DFT results

Formula	Case	Functional	Remark	Result
P-doped silica glass (PSG, atomic P/Si = 1/8, Si32P4O74 supercell)	one Kr atom, bottleneck of one cell, d(center–nearest atom) = 2.84 Å in the unperturbed host, guest–host d_min = 3.00 Å for Kr···O	rev-vdW-DF2 on r2SCAN+rVV10 geometries	not checked against measurements; the glass is a bond-switching model; bonds of the glass change; the gas only turns or shifts at the saddle; counted from a lower form of the glass	activation energy for permeation, from the gas phase to the top of the easiest path through the glass 1.40 eV; diffusion activation energy ED (maximum along the most favourable pathway through the glass, measured from the most stable site) 1.59 eV
stepped Si(001)-(2×1) (rebonded SB steps, otherwise clean)	reaction H* + H* → H2(g) (recombinative desorption) at the two atoms of the upper terrace's last dimer (Si-H and Ge-H), in-plane supercell area 4.73 nm²	r2SCAN+rVV10	not checked against measurements; a structure isn't fully relaxed; the steps were kept buckled, though a level form with spins is lower in some methods	ΔEr to the adsorbed product state, prior to desorption 1.72 eV
InGaZnO4 (amorphous, low density, 5.53 g/cm³)	O atom (neighbours Ga at 1.82 Å (which has 4 O), Zn at 2.02 Å (5 O), In at 2.08 Å (5 O); 2.38 Å from the defect) at an O vacancy (charge +2; the missing O was bonded to 1 In and 2 Ga; nearest metals In at 2.3 Å, Ga at 2.5 Å, Zn at 2.9 Å, Ga at 3.1 Å and Ga at 3.5 Å)	LAK with a full core hole on r2SCAN geometries	such values missed their lab check; a learned potential made the glass	O K-edge onset energy relative to that of the same atom in the defect-free cell 0.04 eV; shift of the intensity-weighted mean energy of the O K-edge absorption vs. the same atom with the defect absent -0.17 eV
silicon	carbon interstitial (C(i)), charge +1, spin 1/2, about C2v symmetry, nucleus: Si with 1 C at 1.77 Å and 2 Si at 2.29 Å, 1.77 Å from the atom with the most spin	DD-PBE0 on HSE06 geometries	-	spin-up minus spin-down electron count in the atom's Voronoi cell 0.012 electrons
Mn solute at the (10-11)[1-210] STGB in hcp Ru	occupying Ru lattice sites, 7.6 solutes per nm²	r2SCAN + Landauer transport	this method missed its lab check on pure metals' clean boundaries; the functionals differ widely on the added resistance; what a magnetic solute adds depends strongly on the functional; the functionals differ on the solute's moment; may not be converged	segregation-induced change in GB specific resistance 0.203 fΩ m²; specific resistance 0.488 fΩ m²; mean electron reflection probability 44.2 %; area-normalized Landauer conductance 0.9059 ×10¹⁵ S/m²
gas-phase dissociative ionization e⁻ + GaH2(OEt) → GaH2⁺ + OEt + 2 e⁻	-	B2GP-PLYP-D3(BJ)//ωB97X-D3(BJ)	not checked against measurements; a structure keeps a stray imaginary mode	thermochemical threshold at 0 K 11.04 eV
amorphous In-Ga-Zn oxide (In:Ga:Zn = 1:1:2)	O atom (bonded to 2 In and 2 Zn; 3.94 Å from the defect) at an O vacancy holding one H (charge -1; as H on metal; the missing O was bonded to 2 Ga and 1 Zn; nearest metals Ga at 1.6 Å, Zn at 2.0 Å, In at 3.0 Å, Zn at 3.2 Å and Zn at 3.4 Å)	LAK on r2SCAN geometries	such values missed their lab check; a learned potential made the glass; it may ionize in a larger cell; metals trap two of the electrons, and in HSE06 such forms are almost never as stable as charge +1; includes a lasting rearrangement of the glass	C_Q(¹⁷O) 1.81 MHz
amorphous SiO2 surface bearing 4.1 OH groups per nm²	full inhibitor layer of imidazole (bound by imidazole → imidazole*), 1.45 nm² periodic slab, molecular surface concentration 4.8 nm⁻²	r2SCAN+rVV10	this method missed its lab check on layers' densities and losses; one patch of a glass that a learned potential made; the slab has a lower form; this layer may not form	total reaction energy of the layer divided by its number of molecules -0.99 eV; re-adsorption reaction energy of the least strongly bound molecule -0.83 eV
rutile germanium dioxide	antimony incorporated on the germanium sublattice (Sb(Ge)), growth conditions chosen to minimise the dopant's formation energy, chemical potentials of -0.57 eV (Sb) and -1.53 eV (Ge) referenced to the elements	r2SCAN with HSE06 band edges + a hydrogenic model with r2SCAN's band mass	not checked against measurements	formation energy E_f of the defect with charge 0 for a Fermi level at the top of the valence band 1.78 eV
tetragonal (P42/nmc) ZrO2 with Gd on 6.25% of the cation sites and compensating vacancies on 1.56% of the O sites	clamped to the polar phase's (001) plane at -3% biaxial strain, in its own lowest orientation, one quasi-random Zr30Gd2O63 cell	HSE06 on r2SCAN+rVV10 geometries	not checked against measurements; 4f levels left out	computed E_gap (counting any defect levels) 5.5 eV
β-Si3N4(0001) with 6.0 × 10¹⁴ NH2/cm² and 6.0 × 10¹⁴ NH/cm²	etch step (*N)2SiF2 + HCOOH(g) → (*N)SiF2(OCHO) + *NH (HCOOH breaking the Si-N back bond; once the site has reacted with 1 HF; the site also has a dative bond to *NH2), A_cell = 1.50 nm²	r2SCAN+rVV10	other bonds change too	zero-point energy correction to the reaction energy relative to the separated reactants 0.02 eV
gas-phase reaction Zn(iPr-amd)(C2H5) → ZnH(iPr-amd) + C2H4	iPr-amd: N,N'-diisopropylacetamidinate	transition-state theory on r2SCAN-D4//PBE0-D3(BJ) with Lindemann falloff	the same calculation in ωB97M-V missed its lab check on main-group rates	log10 of the pressure-dependent rate constant in s⁻¹ at 300 °C and 100 Pa of N2 -3.4
germanium	sulfur–oxygen defect pair (S(Ge)–O(i)), at the measured lattice, charge 0, C1 symmetry, local vibrational mode: the 3rd highest of 4, mainly a stretch of Ge-S	r2SCAN	-	vibrational isotope shift Δν in the harmonic approximation with the defect's S changed from ³²S to ³⁴S -8.4 cm⁻¹
vacuum-separated Hf0.5Zr0.5O2 (101) slab containing 12 cation planes and constructed from the non-centrosymmetric orthorhombic structure (space group Pca2_1)	polar axis along c, alternating Hf and Zr planes, 3 H2O adsorbed on each surface and 1 H⁺ transferred from the positive to the negative surface per 37 Å² cell	r2SCAN+rVV10	not checked against measurements	eff. coordination no., cation layer 7 from the positive-polarization side 6.8; eff. coordination no., cation layer 8 from the positive-polarization side 6.8; eff. coordination no., cation layer 9 from the positive-polarization side 6.8; eff. coordination no., cation layer 10 from the positive-polarization side 6.8; eff. coordination no., cation layer 11 from the positive-polarization side 6.9; eff. coordination no., cation layer 12 from the positive-polarization side 6.3
bare (110)-oriented molybdenum surface	Mo atom (in F4Mo; bonded to 4 F, and to Mo of the surface) of reacted MoF6 (split into F4Mo (on Mo) and 2 × F (on Mo)), 0.89 nm⁻² coverage	RPBE ΔSCF on r2SCAN+rVV10 geometries	not checked against measurements; other products may be lower; less sure for a transition metal in a compound	molybdenum 3d5/2 core-electron binding energy shift (ΔCEBE) from Mo bonded to 6 F in gaseous MoF6, after addition of the work function of the surface without adsorbate -9.60 eV
(001)Si/SiO2 structure at 1.5% equibiaxial compressive strain	O atom (bonded to 3 Si at 1.76 to 1.86 Å; 2.6 Å from the defect's centre; 1.6 Å into the Si from the interface) at interstitial H (charge +1; 0.5 Å into the amorphous SiO2 from the interface) in a stack	r2SCAN ΔSCF on HSE06 geometries	atoms' shifts narrowly missed their lab check; one small model of the interface; includes a wider rearrangement of the stack; a final state kept from drawing electrons into an empty level	O 1s core-level shift (CLS) referenced to the same atom in the defect-free cell 2.20 eV